Task: estimate the DD-r2SCAN result for substitutional Sn on the Si site in α-quartz silicon(IV) oxide (M_tot = 0 μ_B at q = 0, M_tot = 1 μ_B at q = -1) (remark: the same atoms are lower as another defect; one vibration describes it poorly; other motions may carry the capture; such barriers missed their lab check, and real ones can be far lower).
Answer: Marcus barrier for electron capture in charge state 0 0.02 eV

Task: estimate the PBEsol on r2SCAN geometries result for an extra Mo atom in hydrogenated amorphous silicon carbonitride (SiCN:H) with 39% H (charge +3, Fermi level at mid-gap, mean over cells' lowest sites) (remark: not checked against measurements; the glass is a bond-switching model; the glass settled further in some cells; this method may prefer other sites).
Answer: E_sol (ref. bulk Mo) 7.59 eV and solution energy with a gas-phase Mo atom as reference 0.47 eV

Q: What does r2SCAN+rVV10 give for the reaction Si-C + HF → Si-F + H-C of one molecule with one Si-C bond in Si32C16O48H32 model of organosilicate glass (SiCOH) in which one bridge in four is CH2 (one typical bond, r = 1.86 Å, θ(Si–C–X) = 107°/110°/115°, nearest neighbors of attacked Si: 2 O and 2 C, of leaving C: 2 H and 2 Si) (remark: this method missed its lab check on reaction energies; the glass is a bond-switching model)?
A: The ΔG_rxn (25 °C, each gas at 1 bar) is -0.07 eV, the ΔG_rxn (400 °C, each gas at 1 bar) is 0.49 eV and the ΔG_rxn (900 °C, each gas at 1 bar) is 1.22 eV.

Task: estimate the transition-state theory on rev-vdW-DF2//r2SCAN+rVV10 result for the reaction [C2H5O]* + HfCp(NMe2)3 → NMe2* + [C2H5O]Hf(C5H5)(NMe2)2 (HfCp(NMe2)3 = (cyclopentadienyl)tris(dimethylamido)hafnium) at a full inhibitor layer of ethanol (bound by EtOH + OH* → C2H5O* + H2O; 5.9 per nm²) on amorphous HfO2 with 6.7 OH per nm² (1.19 nm² cell, gas at 10 Pa) (remark: not checked against measurements; a higher saddle may lie on the way; from a constrained structure, not a true saddle; one patch of a glass that a learned potential made; the constraint may raise the top; with estimated vibrations).
Answer: log10[k(250 °C)/s⁻¹] for the adsorbed precursor state reacting -23.3

Q: What does rev-vdW-DF2 give for Co(Me-amd)2 adsorbed on Co(0001) (Me-amd: N,N'-dimethylacetamidinate)?
A: The ΔE_ZPE,ads is 0.06 eV, the Bader net charge Q_ads is -0.65 e, the work function change upon adsorption at one adsorbate per 1.33 nm² is -1.70 eV and the wavenumber of the stiffest harmonic adsorbate mode is 3033 1/cm.

Q: What does rev-vdW-DF2//r2SCAN+rVV10 give for the reaction [C4H9O3P]H* + MoOCl4 → [C4H9O3P]MoOCl3* + HCl at a full inhibitor layer of butylphosphonic acid (bound by BuPO3H2 + OH* → PC4H10O3* + H2O; 5.4 per nm²), less one molecule per cell, on amorphous Al2O3 with 7.2×10¹⁴ OH/cm² (1.11 nm² supercell) (remark: not checked against measurements; one patch of a glass that a learned potential made; the reference layer relaxed to a lower form; the slab has a lower form)?
A: The transition-state energy referenced to the reactants at infinite separation is 0.35 eV and the activation energy from the adsorbed state is 1.17 eV.

Task: estimate the r2SCAN+rVV10 result for wurtzite AlN with 27.1% Sc on the cation sublattice (zero stress, single Al35Sc13N48 SQS, homogeneous polarization switching via the nonpolar h-BN-like phase) (remark: not checked against measurements).
Answer: energy barrier to polarisation reversal, ΔE_b 107.3 meV per formula unit and total energy change on polarization reversal with the dopant configuration frozen 3.0 meV per formula unit

Q: What does ωB97X-D3(BJ) give for gaseous BMe⁺ (doublet, cation of: methylboron)?
A: The q_Hirshfeld(B) is 0.67 e, the Hirshfeld charge on the CH₃ ligand is 0.33 e, the B Hirshfeld spin population is 0.86 and the Hirshfeld spin population of the methyl group is 0.14.

Q: What does PBEsol ΔSCF on r2SCAN+rVV10 geometries give for a surface Rh atom (bonded to H and 9 Rh, and to C of the adsorbate; 0.1 Å above the adsorbate-free surface's top heavy atom; one of 2 alike) beside intact adsorbed Ru(EtCp)2 on clean (111) surface of rhodium (adsorbate coverage of 1.01 per nm²) (remark: its lab check passed, but had no case like this; partly dissociated, with a bond stretched by over 18%)?
A: The Rh 3d5/2 binding energy (referenced to the Fermi level, calibrated to one measured line) is 306.93 eV and the Rh 3d5/2 binding energy shift relative to the substrate peak is -0.29 eV.

Q: What does RPBE//r2SCAN+rVV10 give for the etch step (*N)2SiF2 + HF(g) + iPrOH(g) → (*N)SiF3 + *NH + CH3(CH(CH3)(OH))(g) (HF breaking the Si-N back bond, with iPrOH as the proton's relay; once the site has reacted with 1 HF; the site also has a dative bond to *NH2) on (0001)-oriented β-Si3N4 covered by NH2 and NH species at respective areal densities of 6.0 and 6.0 per nm² (1.50 nm² surface cell) (remark: not checked against measurements; a lower adsorbed state, with the proton already passed, may exist)?
A: The total adsorption energy of the two co-adsorbed reactants (negative for exothermic adsorption) is -0.63 eV.

Task: estimate the r2SCAN+rVV10 result for one HCl molecule in non-crystalline SiOCN with 11 atom % H (represented by Si40O40N18C10H14) (at rest in the deepest energy well of a single cell, centered 2.79 Å from the closest atom of the undisturbed matrix, with a closest contact of 1.88 Å between H and O) (remark: the glass is a bond-switching model; for the intact gas, which may also react with the glass).
Answer: highest harmonic frequency of the guest (host atoms fixed) 2620 1/cm, harmonic wavenumber ν̃ of the 2nd highest guest mode in a rigid glass matrix 500 1/cm, 3rd largest harmonic wavenumber of the guest species with the host immobilized 380 1/cm, 4th highest guest harmonic frequency in the frozen-host approximation 100 1/cm, 5th highest guest harmonic frequency in the frozen-host approximation 70 1/cm and 6th highest guest harmonic frequency in the frozen-host approximation 50 1/cm

Q: What does B3LYP-D4/C-PCM give for the second transition state in the aqueous oxidation of the Si-Si bond of Si(OH)2F-SiH3 (a cluster model of silicon) by HO2⁻ (3 further explicit waters, etchant at 1 mol/L, multistep oxidation; at this point: Si-O forms, Si-Si breaks, O-O breaks and H transfer)?
A: The Si-Si bond distance (bond to the leaving group) is 2.465 Å and the magnitude of the unstable-mode frequency is 473 1/cm.